DFT results

Compound	Space group	Case	Method	Remark	Substitution energy [eV]
HfCl2Br2	#13	La(Hf), 1 in every 6 substituted	r2SCAN+rVV10	doubtful: it includes the strain energy of another functional's geometry	0.31
NaCl	Immm	S substituting for Cl, under +0.75% of biaxial strain in the (110) plane, 1 in 16	PBEsol	-	3.53